Computed values

## ordered Ta1.5Nb1.5Pt [R32, no. 155]
PBEsol results
remark: doubtful
resistivity ρ at 300 K: 318.9 micro-ohm cm